We ran DFT (r2SCAN) on TiNi6Pd (P4/mmm) and found that its number of electrons in occupied 3d states per Ti atom is 2.9, its centroid of the occupied Ti 3d PDOS (E_F = 0) is -2.72 eV, its number of electrons in occupied 3d states per Ni atom is 8.8, its centroid of the occupied Ni 3d PDOS (E_F = 0) is -2.03 eV, its number of electrons in occupied 4d states per Pd atom is 9.4 and its centroid of the occupied Pd 4d PDOS (E_F = 0) is -3.47 eV.